DFT results

Within r²SCAN+rVV10, bis(dimethylamino)dimethylsilane adsorbed on bare C54-TiSi2(001) (1.57 nm² cell) (remark: not checked against measurements; the slab has a lower form) is found to have a molecular adsorption energy (negative if bound) of -1.28 eV.
Within HSE06-D3(BJ)//r²SCAN+rVV10, tetrakis(dimethylamido)hafnium adsorbed on hydroxylated m-HfO₂(1̄11) (2.3 terminal OH/nm², 2.3 bridging OH/nm²) (A = 1.31 nm² per cell) (remark: not checked against measurements) is found to have a molecular adsorption energy (negative if bound) of -3.15 eV.
MoCl5 adsorbed on a full inhibitor layer of acetic acid (bound by AcOH → C2H3O2* + ½ H2; 6.8 per nm²), less one molecule per cell, on bare cobalt(0001) (A = 1.47 nm² per cell) was studied in r²SCAN+rVV10 (remark: not checked against measurements; it binds more strongly between the inhibitors; the adsorbed precursor is ionized, so this holds only at about one per cell), where its molecular adsorption energy (negative if bound) equals -1.91 eV.
HfCl4 adsorbed on a full inhibitor layer of butylphosphonic acid (bound by BuPO3H2 + OH* → PC4H10O3* + H2O; 5.6 per nm²), less one molecule per cell, on native copper oxide modeled as Cu₂O(100) with 5.6 bridging OH nm⁻² (A = 1.43 nm² per cell) was studied in HSE06-D3(BJ)//r²SCAN+rVV10 (remark: not checked against measurements; the adsorbed precursor has a lower state, perhaps behind a barrier; the reference layer relaxed to a lower form), where its molecular adsorption energy (negative if bound) equals -0.60 eV.